| Crystal | Space group | Case | Method | Remark | Result |
|---|---|---|---|---|---|
| hexagonal MoP | P-6m2, #187 | Ni solute, rich limits set by the pure elements or spontaneous vacancies, ignoring other compounds | RPBE on r2SCAN geometries | not checked against measurements | equilibrium activation energy of diffusion as an interstitial, from its most stable site (Mo-rich) 2.94 eV; equilibrium activation energy of diffusion as an interstitial, from its most stable site (P-rich) 3.82 eV |
| an O vacancy with added 2 H near the interface of SiO2 on the polar faces of GaN | - | 2.5 Å into the amorphous SiO2 from interface 1, the Ga face, (0001), of GaN against SiO2 | r2SCAN | one site in one model; the defect moves or rebonds away from this site; the passivant doesn't stay bonded at the defect; not checked against measurements | binding energy (positive if bound) relative to 2 free H atoms (Fermi level at the VBM of GaN) 7.28 eV |
| surface dissociation of IrO(cod)* into IrO* and cod* on Ir(100) | - | cod: 1,5-cyclooctadiene | RPBE//rev-vdW-DF2 | this method puts whole depositions too far uphill | reaction energy (each species adsorbed separately) -0.57 eV |
| amorphous gallium-zinc oxide (1:5 Ga:Zn) | - | O atom (neighbours Ga at 1.80 Å (which has 4 O), Zn at 1.89 Å (4 O), Zn at 1.90 Å (4 O)), defect-free, quenched sample 3, 1 eV broadening, energy scale calibrated to ZnO's measured peak | r2SCAN with half a core hole | such values missed their lab check; a learned potential made the glass | onset of the O K-edge absorption (where the cross-section reaches 0.25 Mb) 532.50 eV; centroid of the O K-edge absorption (over 528 to 548 eV) 539.20 eV; peak energy of the O K-edge absorption (1st of 2 peaks) 537.1 eV; peak energy of the O K-edge absorption (2nd of 2 peaks) 544.9 eV |